Calculated properties

Q: What does HISS give for the point defect Ti_Sc (8-fold site) in Sc4AgZnGa2 [No. 166] (1 in 16) (remark: doubtful)?
A: The total magnetic moment per cell is 2.44 Bohr magnetons.

Task: estimate the HSEsol result for a sheet of Hf2Pt2S3Se5 (remark: doubtful).
Answer: ionization potential 6.10 eV

Task: estimate the GGA-PBEsol result for In2CuGa [P4/mmm].
Answer: volume per atom 19.2 Å³/atom

Task: estimate the LDA result for the point defect Ca_Mg (site 1 of 3) in Mg3SeTe2 [No. 9] (1 in 18).
Answer: computed largest gap near E_F 2.249 eV and computed energy separation between the highest filled and lowest empty states 2.249 eV

Task: estimate the r2SCAN+rVV10 result for the point defect Lu_Ca in CaTiF6 [No. 12] (1 in 4).
Answer: total magnetic moment per cell 1 Bohr magnetons and largest single-site spin moment (m_max) 0.331 Bohr magnetons

Q: What does BEEF-vdW give for Nb3WMo4 [P4/mmm] (remark: doubtful: it includes the strain energy of another functional's geometry)?
A: The formation enthalpy is -0.11 eV per atom.

Task: estimate the HSE result for a (001)-oriented MnCoPt2Ni2 surface [No. 10] (12.7 Å film).
Answer: magnetization M 1.47 μB/atom

Task: estimate the HSE result for the point defect Hf_Bi in a sheet of NiBi2F8 (1 in 6) (remark: not the ground state).
Answer: electron affinity χ 3.74 eV

Task: estimate the HSE result for BeZnCd8S4Te6 [No. 6].
Answer: volume per atom 29.2 Å³/atom

Task: estimate the LDA result for a (10-10)-oriented Be2Ru surface [No. 194] (7.5 Å film).
Answer: computed electronic band gap 0.00 eV
When bulk Be2Ru (phase not stated) is measured, the band gap is 0 eV (a metal, no gap).

Task: estimate the N12 result for the neutral point defect O_i in Y2Zn5Si [No. 11] (32-atom cell, from the pure elements) (remark: doubtful: it includes the strain energy of another functional's geometry).
Answer: formation energy -3.19 eV

Q: What does GGA-PBEsol give for a (11-20)-oriented MgCu2In surface [No. 194] (10.9 Å film)?
A: The surface energy σ is 1.19 J m-2.

Q: What does r2SCAN+D3(BJ)-ATM give for a (100)-oriented RbNa2SbO4 surface [No. 121] (14.9 Å film)?
A: The ionization potential is 6.63 eV.

Q: What does r²SCAN give for a neutral Sr-on-Mg antisite in SrMg2Rh2 [P4/mbm] (30-atom cell)?
A: The average outward displacement of the defect's nearest neighbors is 0.104 Å and the maximum change in position of a host atom is 0.231 Å.

Task: estimate the LDA result for a (110)-oriented Ir2O2F3 surface [No. 15] (8.7 Å film) (remark: doubtful: it includes the strain energy of another functional's geometry).
Answer: surface energy σ 1.98 J m-2

Q: What does r2SCAN+SOC give for the neutral point defect Ir_In in IrZnIn2 [No. 194] (32-atom cell, from the pure elements) (remark: doubtful: it includes the strain energy of another functional's geometry)?
A: The formation energy is 0.54 eV.

Task: estimate the HSE06+D3(BJ) result for Cl substituting for S in PdSeS [P3m1] (1 in 9).
Answer: electronic density of states near the Fermi level (within about 0.4 eV) 0.250 states/eV per atom

Task: estimate the rMS-RPBEl result for a thin (110)-oriented layer of ordered PdIn0.5Al0.5 (about 9 Å thick, with Ga for the outermost Al) (remark: doubtful).
Answer: electronic density of states near the Fermi level (within about 0.2 eV) 0.332 states/eV per atom

Task: estimate the HSE result for Sc3Zn7Ga2 [No. 12].
Answer: electronic density of states near the Fermi level (within about 0.4 eV) 0.487 states/eV per atom

Task: estimate the r²SCAN result for Sc2SbAsO8 [P-1].
Answer: m_e* 0.50 m_e

Task: estimate the r²SCAN result for the point defect As_In in InBi [No. 129] (1 in 16) (remark: doubtful: it relaxed to a cell whose proportions differ from the given one's by over 8%).
Answer: electronic density of states near the Fermi level (within about 0.4 eV) 0.303 states/eV per atom

Q: What does rev-vdW-DF2 give for Sn4Sb3AsS2Te8 [No. 8]?
A: The volume per atom is 30.1 Å³/atom.

Q: What does BEEF-vdW give for the neutral point defect v_Pd in V3PdCu [No. 107] (25-atom cell)?
A: The electronic density of states near the Fermi level (within about 0.4 eV) is 0.965 states/eV per atom.

Q: What does HSE give for the neutral point defect V_Si (site 5 of 6) in GeSi5 [No. 5] (48-atom cell, Ge-rich) (remark: doubtful: it includes the strain energy of another functional's geometry)?
A: The formation energy is 3.99 eV.

Task: estimate the MACE-MPA-0 (machine-learned potential) result for La2FeAlC [No. 123].
Answer: C44 33.44 GPa, Voigt-Reuss-Hill Poisson ratio ν_VRH 0.311, longitudinal sound speed in the polycrystalline material 4.413 km s⁻¹, transverse wave speed c_T in a polycrystalline solid 2.313 km s⁻¹ and Debye temperature derived from elastic moduli 278.2 K

Task: estimate the LDA result for the point defect Be_Li in LiB6C [No. 38] (1 in 8) (remark: doubtful).
Answer: total magnetic moment per cell 0.001 Bohr magnetons and largest single-site spin moment (m_max) 0.000 Bohr magnetons

Q: What does HSE03 give for a (110)-oriented IrGe surface [No. 62] (6.0 Å film) (remark: doubtful: it includes the strain energy of another functional's geometry)?
A: The surface energy σ is 1.81 J m-2.

Task: estimate the r²SCAN result for Mn7As3P [No. 38].
Answer: average distance from As to its 8 nearest neighbors 2.532 Å

Q: What does GGA-PBEsol give for a thin (100)-oriented layer of BaRuIrAs2 (about 8 Å thick, with Cu for the outermost Ru)?
A: The WF is 3.57 eV.

Q: What does GGA-PBEsol give for a (100)-oriented Cs2CdGeTe4 surface [No. 121] (4.5 Å film)?
A: The surface energy σ is 0.20 J m-2.

Task: estimate the GGA-PBEsol result for a (110) film of Zr2PdAl (about 11 Å thick).
Answer: WF 3.95 eV

Task: estimate the vdW-DF result for Y3Ag3Si2Ge [P-62m].
Answer: electronic density of states near the Fermi level (within about 0.2 eV) 0.154 states/eV per atom